9R lithium / PET-OMat-S (machine-learned potential) / energy relative to bcc: -0.33 meV/atom
hcp K (P63/mmc) / PET-MAD-S 1.6 (machine-learned potential) / energy relative to bcc: 0.49 meV/atom
hexagonal close-packed barium / PET-MAD-S 1.6 (machine-learned potential) / energy relative to bcc: 28.16 meV/atom